Computed values

We ran r²SCAN+rVV10 on Ru2Pt [P63/mmc] and found that its formation energy is 0.02 eV/atom.
When the samarium gallium germanide Sm2Ga3Ge [Pmm2] is calculated with r²SCAN+rVV10, the formation energy is -0.84 eV/atom.